Relaxed structures from a DFT study of Rh(hfac)(CO)2 adsorbed on Rh(211) precovered with 5.6 O per nm²

They can include metastable forms and reference structures, such as a clean host or a free molecule. Learned potentials proposed many of the starting structures, and made any amorphous part.

A slab (C7F6HO14Rh121), relaxed in rev-vdW-DF2 with the first 60 atoms held:
149
Lattice="13.4753 0 0 -2.6951 13.2031 0 0 0 27.5" pbc="T T F"
Rh 6.738 0 6
Rh -0.27 1.32 6
Rh 6.199 2.641 6
Rh -0.808 3.961 6
Rh 5.66 5.281 6
Rh -1.347 6.601 6
Rh 5.121 7.922 6
Rh -1.887 9.242 6
Rh 4.582 10.562 6
Rh -2.426 11.883 6
Rh 2.156 0.44 6.778
Rh 8.624 1.76 6.778
Rh 1.617 3.081 6.778
Rh 8.085 4.401 6.778
Rh 1.078 5.721 6.778
Rh 7.546 7.042 6.778
Rh 0.539 8.362 6.778
Rh 7.007 9.682 6.778
Rh 0 11.002 6.778
Rh 6.468 12.323 6.778
Rh 11.05 0.88 7.556
Rh 4.043 2.2 7.556
Rh 10.511 3.521 7.556
Rh 3.504 4.841 7.556
Rh 9.972 6.161 7.556
Rh 2.965 7.482 7.556
Rh 9.433 8.802 7.556
Rh 2.426 10.122 7.556
Rh 8.894 11.443 7.556
Rh 1.887 12.763 7.556
Rh 0 0 8.334
Rh 6.468 1.32 8.334
Rh -0.539 2.641 8.334
Rh 5.929 3.961 8.334
Rh -1.078 5.281 8.334
Rh 5.39 6.601 8.334
Rh -1.617 7.922 8.334
Rh 4.851 9.242 8.334
Rh -2.156 10.562 8.334
Rh 4.312 11.883 8.334
Rh 8.894 0.44 9.112
Rh 1.887 1.76 9.112
Rh 8.355 3.081 9.112
Rh 1.347 4.401 9.112
Rh 7.816 5.721 9.112
Rh 0.808 7.042 9.112
Rh 7.277 8.362 9.112
Rh 0.27 9.682 9.112
Rh 6.738 11.002 9.112
Rh -0.269 12.323 9.112
Rh 4.312 0.88 9.89
Rh 10.78 2.2 9.89
Rh 3.773 3.521 9.89
Rh 10.241 4.841 9.89
Rh 3.234 6.161 9.89
Rh 9.702 7.482 9.89
Rh 2.695 8.802 9.89
Rh 9.163 10.122 9.89
Rh 2.156 11.443 9.89
Rh 8.624 12.763 9.89
Rh 13.189 1.303 10.628
Rh 5.639 5.281 10.625
Rh 12.113 6.59 10.638
Rh 5.102 7.943 10.63
Rh 11.046 11.86 10.629
Rh 6.726 0.006 10.66
Rh 6.182 2.645 10.713
Rh 12.654 3.926 10.655
Rh 11.573 9.212 10.676
Rh 4.57 10.574 10.653
Rh 2.149 0.428 11.412
Rh 8.592 1.774 11.443
Rh 1.588 3.055 11.405
Rh 8.046 4.413 11.445
Rh 1.071 5.711 11.39
Rh 7.521 7.052 11.374
Rh 0.508 8.346 11.436
Rh 6.985 9.699 11.434
Rh -0.008 10.986 11.422
Rh 6.439 12.336 11.43
Rh 11.015 0.886 12.208
Rh 4.05 2.192 12.162
Rh 10.516 3.543 12.159
Rh 3.487 4.838 12.169
Rh 9.967 6.161 12.163
Rh 2.973 7.499 12.151
Rh 9.412 8.827 12.182
Rh 2.427 10.135 12.166
Rh 8.895 11.46 12.16
Rh 1.899 12.777 12.185
Rh -1.009 5.216 12.943
Rh 5.356 6.682 12.901
Rh -2.659 13.128 12.919
Rh 4.816 9.296 13.016
Rh 11.321 10.5 13.022
Rh 4.285 11.902 13.044
Rh -0.512 2.561 13.073
Rh 5.918 4.077 13.072
Rh 11.871 7.817 13.123
Rh 6.475 1.404 13.169
Rh 1.88 1.716 13.714
Rh 8.355 3.206 13.742
Rh 1.332 4.35 13.665
Rh 7.78 5.805 13.728
Rh 0.838 6.941 13.73
Rh 7.189 8.405 13.724
Rh 6.685 11.017 13.749
Rh -0.374 12.262 13.734
Rh 0.184 9.611 13.756
Rh 8.913 0.47 13.903
Rh 2.725 8.765 14.492
Rh 9.199 10.168 14.458
Rh 2.099 11.379 14.535
Rh 4.297 0.856 14.634
Rh 10.779 2.366 14.589
Rh 3.688 3.475 14.599
Rh 10.448 5.072 14.609
Rh 3.419 6.084 14.561
Rh 9.547 7.598 14.575
Rh 8.83 12.946 14.594
O 12.469 1.467 14.813
O 4.995 4.899 14.764
O 11.315 6.849 14.842
C 6.116 1.672 15.248
O 7.718 7.187 15.191
O 1.986 7.096 15.345
O 7.934 11.369 15.3
O 2.775 2.016 15.443
O 9.454 3.55 15.351
O 1.29 9.798 15.39
O 0.658 12.472 15.392
Rh 4.073 12.948 15.449
C 8.668 0.434 15.855
O 6.334 2.593 15.975
O 4.808 11.066 16.159
F 4.976 8.409 16.781
O 9.206 0.611 16.883
F 6.846 9.437 17.261
O 6.15 0.133 17.441
C 4.844 10.711 17.382
C 5.539 9.345 17.584
C 3.684 12.604 18.442
C 4.35 11.371 18.504
F 5.454 8.901 18.853
H 4.462 10.896 19.473
F 4.485 0.189 19.638
C 5.817 0.008 19.751
F 6.389 1.205 19.986
F 3.347 12.422 20.825

A slab (C7F6HO14Rh121), relaxed in rev-vdW-DF2 with the first 60 atoms held:
149
Lattice="13.4753 0 0 -2.6951 13.2031 0 0 0 27.5" pbc="T T F"
Rh 6.738 0 6
Rh -0.27 1.32 6
Rh 6.199 2.641 6
Rh -0.808 3.961 6
Rh 5.66 5.281 6
Rh -1.347 6.601 6
Rh 5.121 7.922 6
Rh -1.887 9.242 6
Rh 4.582 10.562 6
Rh -2.426 11.883 6
Rh 2.156 0.44 6.778
Rh 8.624 1.76 6.778
Rh 1.617 3.081 6.778
Rh 8.085 4.401 6.778
Rh 1.078 5.721 6.778
Rh 7.546 7.042 6.778
Rh 0.539 8.362 6.778
Rh 7.007 9.682 6.778
Rh 0 11.002 6.778
Rh 6.468 12.323 6.778
Rh 11.05 0.88 7.556
Rh 4.043 2.2 7.556
Rh 10.511 3.521 7.556
Rh 3.504 4.841 7.556
Rh 9.972 6.161 7.556
Rh 2.965 7.482 7.556
Rh 9.433 8.802 7.556
Rh 2.426 10.122 7.556
Rh 8.894 11.443 7.556
Rh 1.887 12.763 7.556
Rh 0 0 8.334
Rh 6.468 1.32 8.334
Rh -0.539 2.641 8.334
Rh 5.929 3.961 8.334
Rh -1.078 5.281 8.334
Rh 5.39 6.601 8.334
Rh -1.617 7.922 8.334
Rh 4.851 9.242 8.334
Rh -2.156 10.562 8.334
Rh 4.312 11.883 8.334
Rh 8.894 0.44 9.112
Rh 1.887 1.76 9.112
Rh 8.355 3.081 9.112
Rh 1.347 4.401 9.112
Rh 7.816 5.721 9.112
Rh 0.808 7.042 9.112
Rh 7.277 8.362 9.112
Rh 0.27 9.682 9.112
Rh 6.738 11.002 9.112
Rh -0.269 12.323 9.112
Rh 4.312 0.88 9.89
Rh 10.78 2.2 9.89
Rh 3.773 3.521 9.89
Rh 10.241 4.841 9.89
Rh 3.234 6.161 9.89
Rh 9.702 7.482 9.89
Rh 2.695 8.802 9.89
Rh 9.163 10.122 9.89
Rh 2.156 11.443 9.89
Rh 8.624 12.763 9.89
Rh 6.184 2.623 10.648
Rh 12.656 3.97 10.625
Rh 12.116 6.612 10.646
Rh 4.571 10.555 10.632
Rh -2.425 11.891 10.624
Rh 13.184 1.346 10.653
Rh 5.646 5.267 10.655
Rh 5.108 7.922 10.665
Rh 11.571 9.263 10.685
Rh 4.025 13.195 10.677
Rh 2.143 0.44 11.385
Rh 8.617 1.752 11.416
Rh 1.595 3.075 11.422
Rh 8.066 4.377 11.425
Rh 1.063 5.735 11.429
Rh 7.524 7.021 11.427
Rh 0.532 8.37 11.411
Rh 6.995 9.664 11.39
Rh 6.456 12.322 11.387
Rh -0.04 10.986 11.482
Rh 11.053 0.874 12.146
Rh 4.05 2.199 12.183
Rh 10.477 3.501 12.195
Rh 3.51 4.844 12.189
Rh 9.973 6.153 12.169
Rh 2.982 7.484 12.19
Rh 9.427 8.78 12.165
Rh 2.406 10.102 12.172
Rh 8.864 11.425 12.188
Rh 1.909 12.751 12.177
Rh 13.456 0.068 12.917
Rh -1.078 5.323 12.928
Rh 6.48 1.283 13.002
Rh 5.915 3.956 12.994
Rh 5.392 6.591 13.009
Rh 11.79 7.925 13.045
Rh -0.545 2.694 13.065
Rh 4.824 9.201 13.101
Rh -2.182 10.686 13.078
Rh 4.302 11.869 13.057
Rh 8.891 0.407 13.718
Rh 1.359 4.38 13.682
Rh 7.751 5.642 13.746
Rh 7.225 8.297 13.733
Rh 6.74 10.978 13.694
Rh -0.252 12.415 13.733
Rh 1.854 1.78 13.764
Rh 0.793 6.986 13.834
Rh 8.26 3.013 13.928
Rh 0.175 9.744 13.896
Rh 3.682 3.555 14.474
Rh 9.669 7.405 14.527
Rh 2.671 8.779 14.547
O 4.965 10.632 14.504
Rh 2.13 11.442 14.47
Rh 4.376 0.851 14.554
Rh 10.812 2.08 14.573
Rh 10.427 4.749 14.567
Rh 3.324 6.107 14.55
Rh 9.131 10.019 14.577
Rh 8.778 12.645 14.571
O -0.653 8.11 14.681
O 12.013 3.588 14.779
O 10.379 11.486 14.788
O 2.442 0.538 15.196
O 10.019 0.485 15.347
O 8.963 5.739 15.331
O 8.238 8.54 15.411
O 1.973 7.167 15.471
O 1.4 10.006 15.509
Rh 5.958 2.836 15.661
C 5.875 0.825 15.818
C 8.05 2.835 15.817
O 6.242 4.904 16.24
O 6.453 0.061 16.504
C 3.891 5.332 16.532
C 3.529 3.878 16.56
F 1.18 4.404 16.626
C 5.291 5.638 16.609
F 5.265 8.046 16.657
O 8.498 2.772 16.899
O 4.415 2.964 16.972
F 1.758 2.357 17.139
H 3.244 5.987 17.129
C 2.147 3.633 17.204
C 5.693 6.951 17.334
F 7.014 7.035 17.496
F 2.195 3.989 18.514
F 5.108 6.976 18.557

A slab (C7F6HO14Rh121), relaxed in rev-vdW-DF2 with the first 60 atoms held:
149
Lattice="13.4753 0 0 -2.6951 13.2031 0 0 0 27.5" pbc="T T F"
Rh 6.738 0 6
Rh -0.27 1.32 6
Rh 6.199 2.641 6
Rh -0.808 3.961 6
Rh 5.66 5.281 6
Rh -1.347 6.601 6
Rh 5.121 7.922 6
Rh -1.887 9.242 6
Rh 4.582 10.562 6
Rh -2.426 11.883 6
Rh 2.156 0.44 6.778
Rh 8.624 1.76 6.778
Rh 1.617 3.081 6.778
Rh 8.085 4.401 6.778
Rh 1.078 5.721 6.778
Rh 7.546 7.042 6.778
Rh 0.539 8.362 6.778
Rh 7.007 9.682 6.778
Rh 0 11.002 6.778
Rh 6.468 12.323 6.778
Rh 11.05 0.88 7.556
Rh 4.043 2.2 7.556
Rh 10.511 3.521 7.556
Rh 3.504 4.841 7.556
Rh 9.972 6.161 7.556
Rh 2.965 7.482 7.556
Rh 9.433 8.802 7.556
Rh 2.426 10.122 7.556
Rh 8.894 11.443 7.556
Rh 1.887 12.763 7.556
Rh 0 0 8.334
Rh 6.468 1.32 8.334
Rh -0.539 2.641 8.334
Rh 5.929 3.961 8.334
Rh -1.078 5.281 8.334
Rh 5.39 6.601 8.334
Rh -1.617 7.922 8.334
Rh 4.851 9.242 8.334
Rh -2.156 10.562 8.334
Rh 4.312 11.883 8.334
Rh 8.894 0.44 9.112
Rh 1.887 1.76 9.112
Rh 8.355 3.081 9.112
Rh 1.347 4.401 9.112
Rh 7.816 5.721 9.112
Rh 0.808 7.042 9.112
Rh 7.277 8.362 9.112
Rh 0.27 9.682 9.112
Rh 6.738 11.002 9.112
Rh -0.269 12.323 9.112
Rh 4.312 0.88 9.89
Rh 10.78 2.2 9.89
Rh 3.773 3.521 9.89
Rh 10.241 4.841 9.89
Rh 3.234 6.161 9.89
Rh 9.702 7.482 9.89
Rh 2.695 8.802 9.89
Rh 9.163 10.122 9.89
Rh 2.156 11.443 9.89
Rh 8.624 12.763 9.89
Rh 13.194 1.298 10.628
Rh 5.635 5.291 10.632
Rh 12.11 6.584 10.638
Rh 11.045 11.857 10.624
Rh 6.724 0.014 10.652
Rh 6.181 2.652 10.715
Rh 12.656 3.921 10.652
Rh 5.089 7.96 10.662
Rh 11.569 9.209 10.672
Rh 4.56 10.585 10.651
Rh 2.157 0.42 11.416
Rh 8.597 1.785 11.439
Rh 1.592 3.047 11.405
Rh 8.04 4.422 11.445
Rh 1.063 5.7 11.39
Rh 7.511 7.061 11.379
Rh 0.501 8.335 11.409
Rh 6.962 9.706 11.448
Rh -0.006 10.984 11.401
Rh 6.445 12.347 11.425
Rh 10.512 3.539 12.15
Rh 2.956 7.481 12.143
Rh 8.906 11.461 12.148
Rh 11.029 0.888 12.201
Rh 4.054 2.187 12.166
Rh 3.482 4.834 12.171
Rh 9.961 6.164 12.162
Rh 9.409 8.83 12.18
Rh 2.395 10.118 12.177
Rh 1.913 12.772 12.193
Rh -1.03 5.192 12.933
Rh 5.345 6.693 12.929
Rh -2.633 13.111 12.923
Rh -2.143 10.491 13.016
Rh 4.353 11.993 12.995
Rh -0.496 2.542 13.071
Rh 5.906 4.096 13.078
Rh 11.865 7.814 13.113
Rh 4.821 9.364 13.077
Rh 6.491 1.433 13.167
Rh 1.891 1.675 13.724
Rh 8.361 3.236 13.743
Rh 1.32 4.328 13.663
Rh 7.772 5.822 13.733
Rh 0.798 6.926 13.71
Rh 7.201 8.424 13.733
Rh 0.216 9.598 13.671
Rh -0.323 12.206 13.732
Rh 6.766 11.076 13.755
Rh 8.938 0.535 13.903
Rh 9.228 10.189 14.459
Rh 4.329 0.818 14.626
Rh 10.798 2.408 14.588
Rh 3.675 3.436 14.613
Rh 10.449 5.096 14.612
Rh 3.323 6.036 14.566
Rh 9.545 7.615 14.576
Rh 2.585 8.626 14.604
Rh 2.245 11.249 14.579
Rh 8.841 12.978 14.594
O 12.481 1.5 14.819
O 4.942 4.912 14.758
O 11.315 6.87 14.845
O 3.841 10.042 14.752
O 7.721 7.202 15.198
C 6.07 1.718 15.254
O 7.991 11.398 15.332
O 0.791 12.306 15.337
O 2.779 1.953 15.447
O 9.455 3.581 15.354
O 1.835 7.024 15.393
Rh 4.145 13.04 15.471
C 8.671 0.668 15.853
O 6.261 2.649 15.977
O 5.182 11.393 16.357
O 9.182 0.958 16.869
F 5.489 8.678 16.863
O 5.969 0.124 17.394
C 4.965 10.906 17.508
F 7.113 9.888 17.684
C 5.794 9.627 17.779
C 3.348 12.534 18.373
C 4.1 11.36 18.503
F 5.558 9.108 19.002
F 1.178 13.087 19.16
H 4.039 10.805 19.433
C 2.463 12.989 19.559
F 5.559 0.995 20
F 2.511 12.127 20.599

A slab (C7F6HO14Rh121), relaxed in rev-vdW-DF2 with the first 60 atoms held:
149
Lattice="13.4753 0 0 -2.6951 13.2031 0 0 0 27.5" pbc="T T F"
Rh 6.738 0 6
Rh -0.27 1.32 6
Rh 6.199 2.641 6
Rh -0.808 3.961 6
Rh 5.66 5.281 6
Rh -1.347 6.601 6
Rh 5.121 7.922 6
Rh -1.887 9.242 6
Rh 4.582 10.562 6
Rh -2.426 11.883 6
Rh 2.156 0.44 6.778
Rh 8.624 1.76 6.778
Rh 1.617 3.081 6.778
Rh 8.085 4.401 6.778
Rh 1.078 5.721 6.778
Rh 7.546 7.042 6.778
Rh 0.539 8.362 6.778
Rh 7.007 9.682 6.778
Rh 0 11.002 6.778
Rh 6.468 12.323 6.778
Rh 11.05 0.88 7.556
Rh 4.043 2.2 7.556
Rh 10.511 3.521 7.556
Rh 3.504 4.841 7.556
Rh 9.972 6.161 7.556
Rh 2.965 7.482 7.556
Rh 9.433 8.802 7.556
Rh 2.426 10.122 7.556
Rh 8.894 11.443 7.556
Rh 1.887 12.763 7.556
Rh 0 0 8.334
Rh 6.468 1.32 8.334
Rh -0.539 2.641 8.334
Rh 5.929 3.961 8.334
Rh -1.078 5.281 8.334
Rh 5.39 6.601 8.334
Rh -1.617 7.922 8.334
Rh 4.851 9.242 8.334
Rh -2.156 10.562 8.334
Rh 4.312 11.883 8.334
Rh 8.894 0.44 9.112
Rh 1.887 1.76 9.112
Rh 8.355 3.081 9.112
Rh 1.347 4.401 9.112
Rh 7.816 5.721 9.112
Rh 0.808 7.042 9.112
Rh 7.277 8.362 9.112
Rh 0.27 9.682 9.112
Rh 6.738 11.002 9.112
Rh -0.269 12.323 9.112
Rh 4.312 0.88 9.89
Rh 10.78 2.2 9.89
Rh 3.773 3.521 9.89
Rh 10.241 4.841 9.89
Rh 3.234 6.161 9.89
Rh 9.702 7.482 9.89
Rh 2.695 8.802 9.89
Rh 9.163 10.122 9.89
Rh 2.156 11.443 9.89
Rh 8.624 12.763 9.89
Rh 12.652 3.972 10.643
Rh 12.12 6.622 10.646
Rh 4.568 10.554 10.63
Rh -2.427 11.893 10.625
Rh 13.18 1.346 10.661
Rh 6.182 2.625 10.652
Rh 5.654 5.27 10.655
Rh 5.109 7.918 10.662
Rh 11.574 9.267 10.672
Rh 4.024 13.195 10.68
Rh 2.14 0.447 11.386
Rh 8.615 1.752 11.416
Rh 1.581 3.076 11.436
Rh 8.063 4.372 11.425
Rh 1.078 5.728 11.381
Rh 7.536 7.02 11.428
Rh 6.998 9.66 11.392
Rh -0.035 11.005 11.45
Rh 6.453 12.315 11.384
Rh 0.525 8.357 11.465
Rh 11.041 0.867 12.144
Rh 4.042 2.207 12.188
Rh 10.478 3.501 12.198
Rh 3.505 4.847 12.196
Rh 9.977 6.148 12.166
Rh 2.997 7.476 12.19
Rh 9.435 8.774 12.158
Rh 2.412 10.104 12.158
Rh 8.867 11.42 12.187
Rh 1.908 12.753 12.181
Rh 13.449 0.058 12.925
Rh 6.471 1.28 13.002
Rh 5.914 3.958 13.001
Rh 12.361 5.377 12.967
Rh 5.409 6.589 13.007
Rh 11.828 7.987 13.032
Rh 12.905 2.678 13.091
Rh 4.835 9.196 13.093
Rh -2.166 10.66 13.084
Rh 4.284 11.851 13.057
Rh 8.863 0.378 13.703
Rh 1.374 4.374 13.743
Rh 7.774 5.644 13.746
Rh 7.246 8.287 13.742
Rh 6.741 10.962 13.694
Rh -0.254 12.418 13.724
Rh 1.847 1.781 13.778
Rh 0.173 9.713 13.773
Rh 8.256 2.999 13.923
Rh 0.801 7.075 13.851
Rh 3.681 3.562 14.491
Rh 9.75 7.4 14.503
Rh 2.657 8.819 14.521
O 4.961 10.618 14.503
Rh 2.102 11.434 14.471
Rh 4.372 0.846 14.563
Rh 10.76 1.991 14.587
Rh 10.43 4.664 14.595
O 0 5.453 14.607
Rh 3.372 6.128 14.579
Rh 9.16 10.005 14.572
Rh 8.76 12.612 14.573
O 11.96 3.432 14.847
O 10.386 11.499 14.782
O 2.437 0.524 15.198
O 9.012 5.743 15.311
O 9.959 0.4 15.355
O 8.302 8.504 15.398
O 1.237 9.986 15.43
O 2.024 7.228 15.474
Rh 5.968 2.821 15.647
C 5.869 0.802 15.822
C 8.059 2.818 15.811
O 6.271 4.886 16.228
O 6.452 0.053 16.52
C 3.56 3.868 16.598
C 3.925 5.319 16.556
C 5.327 5.623 16.612
F 5.295 8.029 16.677
O 8.501 2.748 16.896
F 1.264 4.494 16.922
O 4.455 2.946 16.973
F 1.75 2.372 17.124
H 3.284 5.978 17.155
C 2.216 3.614 17.313
C 5.739 6.931 17.338
F 7.062 7.017 17.477
F 2.397 3.79 18.649
F 5.176 6.946 18.571

A slab (C7F6HO14Rh121), relaxed in rev-vdW-DF2 with the first 60 atoms held:
149
Lattice="13.4753 0 0 -2.6951 13.2031 0 0 0 27.5" pbc="T T F"
Rh 6.738 0 6
Rh -0.27 1.32 6
Rh 6.199 2.641 6
Rh -0.808 3.961 6
Rh 5.66 5.281 6
Rh -1.347 6.601 6
Rh 5.121 7.922 6
Rh -1.887 9.242 6
Rh 4.582 10.562 6
Rh -2.426 11.883 6
Rh 2.156 0.44 6.778
Rh 8.624 1.76 6.778
Rh 1.617 3.081 6.778
Rh 8.085 4.401 6.778
Rh 1.078 5.721 6.778
Rh 7.546 7.042 6.778
Rh 0.539 8.362 6.778
Rh 7.007 9.682 6.778
Rh 0 11.002 6.778
Rh 6.468 12.323 6.778
Rh 11.05 0.88 7.556
Rh 4.043 2.2 7.556
Rh 10.511 3.521 7.556
Rh 3.504 4.841 7.556
Rh 9.972 6.161 7.556
Rh 2.965 7.482 7.556
Rh 9.433 8.802 7.556
Rh 2.426 10.122 7.556
Rh 8.894 11.443 7.556
Rh 1.887 12.763 7.556
Rh 0 0 8.334
Rh 6.468 1.32 8.334
Rh -0.539 2.641 8.334
Rh 5.929 3.961 8.334
Rh -1.078 5.281 8.334
Rh 5.39 6.601 8.334
Rh -1.617 7.922 8.334
Rh 4.851 9.242 8.334
Rh -2.156 10.562 8.334
Rh 4.312 11.883 8.334
Rh 8.894 0.44 9.112
Rh 1.887 1.76 9.112
Rh 8.355 3.081 9.112
Rh 1.347 4.401 9.112
Rh 7.816 5.721 9.112
Rh 0.808 7.042 9.112
Rh 7.277 8.362 9.112
Rh 0.27 9.682 9.112
Rh 6.738 11.002 9.112
Rh -0.269 12.323 9.112
Rh 4.312 0.88 9.89
Rh 10.78 2.2 9.89
Rh 3.773 3.521 9.89
Rh 10.241 4.841 9.89
Rh 3.234 6.161 9.89
Rh 9.702 7.482 9.89
Rh 2.695 8.802 9.89
Rh 9.163 10.122 9.89
Rh 2.156 11.443 9.89
Rh 8.624 12.763 9.89
Rh 6.724 0.019 10.642
Rh 13.186 1.3 10.637
Rh 5.635 5.291 10.633
Rh 12.112 6.586 10.64
Rh 4.562 10.573 10.633
Rh 11.046 11.86 10.63
Rh 6.178 2.667 10.681
Rh 12.653 3.926 10.658
Rh 5.088 7.955 10.664
Rh 11.568 9.209 10.678
Rh 2.145 0.422 11.418
Rh 8.606 1.782 11.409
Rh 1.58 3.052 11.412
Rh 8.04 4.419 11.449
Rh 1.069 5.703 11.392
Rh 7.515 7.055 11.38
Rh 0.503 8.337 11.416
Rh 6.965 9.696 11.446
Rh -0.007 10.979 11.399
Rh 6.453 12.332 11.405
Rh 8.917 11.45 12.143
Rh 11.037 0.888 12.19
Rh 4.05 2.177 12.159
Rh 10.507 3.542 12.171
Rh 3.489 4.824 12.176
Rh 9.967 6.162 12.165
Rh 2.967 7.488 12.173
Rh 9.415 8.824 12.184
Rh 2.398 10.111 12.181
Rh 1.913 12.761 12.174
Rh -1.022 5.2 12.946
Rh 5.361 6.678 12.922
Rh -2.648 13.111 12.946
Rh 6.462 1.363 13.048
Rh -2.133 10.499 13.03
Rh 4.341 11.98 12.955
Rh -0.509 2.541 13.112
Rh 5.9 4.062 13.09
Rh -1.598 7.825 13.129
Rh 4.825 9.343 13.076
Rh 8.845 0.5 13.683
Rh 1.88 1.699 13.732
Rh 8.278 3.148 13.741
Rh 1.329 4.338 13.673
Rh 7.774 5.793 13.729
Rh 0.814 6.958 13.7
Rh 7.211 8.408 13.731
Rh 0.25 9.62 13.693
Rh 6.759 11.086 13.737
Rh -0.318 12.219 13.734
Rh 4.334 0.791 14.514
Rh 9.196 10.184 14.459
Rh 10.702 2.314 14.592
Rh 3.753 3.397 14.598
Rh 10.423 5.045 14.603
Rh 3.375 6.011 14.566
Rh 9.547 7.586 14.564
Rh 2.347 11.309 14.577
Rh 8.738 12.945 14.588
Rh 2.669 8.671 14.703
O 3.961 10.134 14.746
O 12.41 1.447 14.831
O 4.987 4.875 14.804
O 11.31 6.82 14.843
O 7.723 7.185 15.201
O 9.384 3.528 15.328
O 1.873 7.004 15.339
O 0.867 12.321 15.306
O 2.891 1.891 15.425
O 7.914 11.359 15.364
F -1.878 11.044 16.725
F -0.357 5.148 17.043
F 10.579 9.231 17.394
C 3.054 11.261 17.447
H -1.44 7.373 17.504
O 5.328 8.616 17.546
O 3.464 12.334 17.491
C -0.496 7.903 17.606
C 4.234 8.957 17.574
C -0.496 9.297 17.585
Rh 2.455 9.501 17.587
C -1.843 10.047 17.631
O 0.5 10.09 17.587
F 1.694 5 17.776
C 0.672 7.163 17.821
C 0.525 5.63 17.952
O 1.854 7.59 17.986
F -2.011 10.591 18.857
F 0.055 5.316 19.185

A slab (C7F6HO14Rh121), relaxed in rev-vdW-DF2 with the first 60 atoms held:
149
Lattice="13.4753 0 0 -2.6951 13.2031 0 0 0 32.5" pbc="T T F"
Rh 6.738 0 6
Rh -0.27 1.32 6
Rh 6.199 2.641 6
Rh -0.808 3.961 6
Rh 5.66 5.281 6
Rh -1.347 6.601 6
Rh 5.121 7.922 6
Rh -1.887 9.242 6
Rh 4.582 10.562 6
Rh -2.426 11.883 6
Rh 2.156 0.44 6.778
Rh 8.624 1.76 6.778
Rh 1.617 3.081 6.778
Rh 8.085 4.401 6.778
Rh 1.078 5.721 6.778
Rh 7.546 7.042 6.778
Rh 0.539 8.362 6.778
Rh 7.007 9.682 6.778
Rh 0 11.002 6.778
Rh 6.468 12.323 6.778
Rh 11.05 0.88 7.556
Rh 4.043 2.2 7.556
Rh 10.511 3.521 7.556
Rh 3.504 4.841 7.556
Rh 9.972 6.161 7.556
Rh 2.965 7.482 7.556
Rh 9.433 8.802 7.556
Rh 2.426 10.122 7.556
Rh 8.894 11.443 7.556
Rh 1.887 12.763 7.556
Rh 0 0 8.334
Rh 6.468 1.32 8.334
Rh -0.539 2.641 8.334
Rh 5.929 3.961 8.334
Rh -1.078 5.281 8.334
Rh 5.39 6.601 8.334
Rh -1.617 7.922 8.334
Rh 4.851 9.242 8.334
Rh -2.156 10.562 8.334
Rh 4.312 11.883 8.334
Rh 8.894 0.44 9.112
Rh 1.887 1.76 9.112
Rh 8.355 3.081 9.112
Rh 1.347 4.401 9.112
Rh 7.816 5.721 9.112
Rh 0.808 7.042 9.112
Rh 7.277 8.362 9.112
Rh 0.27 9.682 9.112
Rh 6.738 11.002 9.112
Rh -0.269 12.323 9.112
Rh 4.312 0.88 9.89
Rh 10.78 2.2 9.89
Rh 3.773 3.521 9.89
Rh 10.241 4.841 9.89
Rh 3.234 6.161 9.89
Rh 9.702 7.482 9.89
Rh 2.695 8.802 9.89
Rh 9.163 10.122 9.89
Rh 2.156 11.443 9.89
Rh 8.624 12.763 9.89
Rh 12.645 3.971 10.636
Rh 5.653 5.257 10.636
Rh 12.109 6.622 10.636
Rh 5.102 7.901 10.636
Rh 11.024 11.895 10.637
Rh 4.023 13.183 10.636
Rh 13.178 1.349 10.664
Rh 6.181 2.61 10.678
Rh 11.563 9.264 10.676
Rh 4.564 10.529 10.663
Rh 2.128 0.454 11.397
Rh 8.588 1.732 11.417
Rh 1.581 3.095 11.44
Rh 8.075 4.38 11.405
Rh 1.062 5.736 11.396
Rh 7.536 7.026 11.418
Rh 0.517 8.382 11.404
Rh 6.968 9.654 11.412
Rh -0.041 11.009 11.415
Rh 6.453 12.305 11.404
Rh 11.06 0.874 12.15
Rh 4.039 2.22 12.164
Rh 10.494 3.511 12.184
Rh 3.523 4.847 12.163
Rh 9.992 6.159 12.172
Rh 2.953 7.492 12.188
Rh 9.438 8.782 12.158
Rh 2.418 10.133 12.16
Rh 8.877 11.436 12.181
Rh 1.878 12.769 12.179
Rh -1.058 5.379 12.948
Rh 5.439 6.51 12.945
Rh 0.015 0.094 12.963
Rh 5.935 3.907 13.049
Rh 11.845 7.965 13.043
Rh 4.354 11.796 12.954
Rh 6.501 1.224 13.092
Rh -0.553 2.745 13.097
Rh 4.88 9.149 13.111
Rh 11.284 10.651 13.072
Rh 8.918 0.36 13.725
Rh 1.824 1.794 13.747
Rh 8.332 3.02 13.684
Rh 1.327 4.516 13.731
Rh 7.768 5.617 13.74
Rh 0.754 7.107 13.674
Rh 7.271 8.306 13.731
Rh 0.191 9.736 13.741
Rh 6.718 10.943 13.676
Rh -0.29 12.377 13.668
Rh 3.767 3.601 14.517
Rh 9.723 7.397 14.514
Rh 4.251 0.976 14.58
Rh 10.762 2.069 14.598
Rh 10.438 4.715 14.573
Rh 3.369 6.359 14.583
Rh 2.605 8.914 14.595
Rh 9.156 10.012 14.59
Rh 2.229 11.607 14.576
Rh 8.754 12.634 14.576
O 5.952 0.085 14.803
O 12.007 3.531 14.819
O 4.329 8.073 14.825
O 10.377 11.505 14.797
O 2.435 4.854 15.342
O 8.963 5.719 15.312
O 9.991 0.469 15.383
O 2.86 2.016 15.409
O 8.289 8.509 15.421
O 1.256 10.085 15.366
O 0.828 12.622 17.702
O 1.935 8.713 18.59
C 1.216 12.096 18.649
C 1.892 9.682 19.207
Rh 1.842 11.26 20.169
O 1.801 13.026 21.188
O 2.516 10.324 21.852
F 5.544 2.234 22.108
C 2.148 13.19 22.399
F 3.461 1.897 22.68
C 4.725 1.457 22.849
C 2.746 10.887 22.968
C 2.604 12.233 23.308
F 4.314 9.218 23.603
C 3.23 9.89 24.041
F 5.055 1.627 24.148
F 2.256 8.991 24.305
H 2.855 12.548 24.316
F 3.558 10.499 25.201
